According to r2SCAN0, Ag4TiGeS6 (space group P1, #1) has a ΔE_mix vs. Cc Ag2GeS3 and Cc Ag2TiS3 of -3.144 meV atom⁻¹.